Calculated properties

InN2STi4 (space group No. 187)
functional: HSEsol
softest optical mode frequency at q = 0 (negative if unstable): 84.50 cm^-1

PdPt6 (space group No. 12)
functional: PET-OMat-S (machine-learned potential)
softest optical mode frequency at q = 0 (negative if unstable): 57.55 cm^-1

Al3Ni2Rh (space group No. 156)
functional: MACE-MPA-0 (machine-learned potential)
softest optical mode frequency at q = 0 (negative if unstable): 64.82 cm^-1

Ga5Al3P8 (space group Amm2)
functional: PET-OMAD-S (machine-learned potential)
softest optical mode frequency at q = 0 (negative if unstable): 78.12 cm^-1

MnFePd3Ni3 (space group C2/m)
functional: GGA-PBEsol
softest optical mode frequency at q = 0 (negative if unstable): 65.82 cm^-1

AgW3 (space group No. 225), fixed FeW3 cell
functional: PET-OMat-S (machine-learned potential)
softest optical mode frequency at q = 0 (negative if unstable): 133.4 cm^-1

Ag3Ir2Sc3 (space group No. 189)
functional: SevenNet-l3i5 (machine-learned potential)
softest optical mode frequency at q = 0 (negative if unstable): 57.71 cm^-1

InLa2Pd6 (space group No. 164)
functional: SevenNet-0 (machine-learned potential)
softest optical mode frequency at q = 0 (negative if unstable): 58.80 cm^-1